We ran r2SCAN on Ba2Pb4TiO8 [I4/mmm] and found that its electron effective mass is 0.44 electron masses.